Compound  Space group  System  Method  Remark  Result
Cu4AlGa3O8  P-3m1, trigonal  (0001) biaxial strain, ε = +2.4%  DFT-PBE  -  lattice parameter a 3.057 Å; lattice constant c 22.86 Å; mass per unit volume 5.549 g cm⁻³; average nearest-neighbor distance 1.909 Å; shortest Ga nearest-neighbour distance 2.032 Å; d_max from Ga to its first coordination shell 2.032 Å
γ-InSe  R3m, rhombohedral  -  PBE+D3(BJ)  -  Voigt–Reuss–Hill shear modulus 14.96 GPa; Young's modulus (Voigt–Reuss–Hill average) 37.91 GPa; elastic tensor component C11 63.98 GPa; elastic tensor component C12 20.57 GPa; elastic tensor component C13 13.49 GPa
CsNaCl2  R-3m, rhombohedral  -  DFT-PBE  -  electron band mass 0.41 mₑ
BeCd2HgS4  Pm, monoclinic  -  DFT-PBEsol  doubtful: it includes the strain energy of another functional's geometry  ΔHf -0.58 eV per atom
BaMnGe  P4/nmm, tetragonal  (001) biaxial strain, ε = -2.4%  vdW-DF-cx  -  calculated electronic band gap 0.00 eV
In3GaAs4  R3m, rhombohedral  (0001)-plane biaxial strain: +1.6%, cell clamped out of plane  DFT-PBEsol  -  energy difference ΔE with respect to the unstrained lattice 5.702 meV per atom; mean in-plane stress σ∥ (positive = tensile) 2.052 GPa
InAlN2  P3m1, trigonal  under uniaxial strain of +2.25% in the [1-100] direction  PBE+D3(BJ)  -  direction-averaged hole mass mh (harmonic mean) 0.418 mₑ; energy difference ΔE with respect to the unstrained lattice 4.180 meV per atom; uniaxial stress (tension positive) 4.570 GPa
Ba2VTaO6  P4/mmm  -  DFT-PBEsol  -  net magnetic moment μ 0.17 μB per atom
RuCoNi  C2/m, monoclinic  under uniaxial strain of +3% in the [010] direction  MACE-MPA-0 (machine-learned potential)  -  energy difference ΔE with respect to the unstrained lattice 7.653 meV per atom; uniaxial stress (tension positive) 6.475 GPa
ZnSn3O4  P4mm, tetragonal  -  vdW-DF-cx  -  calculated electronic band gap 1.28 eV
hexagonal HfB2  -  -  vdW-DF-cx  -  DOS near EF (about ±0.2 eV) 0.100 states/eV per atom
PdAuBi8  C222, orthorhombic  (100) biaxial strain, ε = -2%  TPSS  -  calculated electronic band gap 0.00 eV
TiWRu2  P4/mmm, tetragonal  -  DFT-r2SCAN  -  ΔHf -0.29 eV per atom
half-Heusler LuNiBi  -  (001) biaxial strain, ε = -1.5%  DFT-PBE  without LO-TO splitting  highest Γ-point phonon frequency 178 cm^-1
Sc2YN3  I4/mmm, tetragonal  -  PET-OMat-S (machine-learned potential)  -  bulk modulus B 174 GPa
LaScAl2O6  Fm-3m, cubic  -  DFT-PBEsol  -  calculated electronic band gap 1.78 eV
MgHgSe2  P-4m2, tetragonal  -  DFT (LDA)  -  Voigt–Reuss–Hill shear modulus 13.63 GPa; Young's modulus (Voigt–Reuss–Hill average) 37.81 GPa; elastic tensor component C11 81.75 GPa; elastic tensor component C12 40.18 GPa; elastic tensor component C13 49.69 GPa
TaBGe2  R3m, rhombohedral  -  DFT-PBEsol  -  atomic volume 15.0 Å3/atom
W2S3Se  P-3m1, trigonal  -  rev-vdW-DF2  -  configurational energy (P3m1 ordering taken as zero) 0.839 meV per atom
CuGaBr4  P2/m  -  r2SCAN+D3(BJ)  doubtful: it includes the strain energy of another functional's geometry  ΔHf -0.84 eV per atom
In2SeS  P21/m  -  PBE+D2  doubtful: it includes the strain energy of another functional's geometry  ΔHf -0.37 eV per atom
GeSiO4  Cmmm, orthorhombic  under uniaxial strain of +3% in the [010] direction  DFT-PBE  -  energy difference ΔE with respect to the unstrained lattice 9.436 meV per atom; uniaxial stress (tension positive) 11.18 GPa
Al4Zr2C5  R-3m, rhombohedral  (0001) biaxial strain, ε = -0.75%  DFT-r2SCAN  -  DOS near EF (about ±0.4 eV) 0.153 states/eV per atom; energy difference ΔE with respect to the unstrained lattice 2.043 meV per atom; mean in-plane stress σ∥ (positive = tensile) -3.725 GPa
In3AlAs4  R3m  -  DFT-PBEsol  -  atomic volume 26.8 Å3/atom